r²SCAN+rVV10 run on La6TeSe3S2 in C2/m finished: Bader partial charge averaged over La sites = 1.53 e, Bader partial charge averaged over Te sites = -1.43 e, Bader partial charge averaged over Se sites = -1.51 e, Bader partial charge averaged over S sites = -1.63 e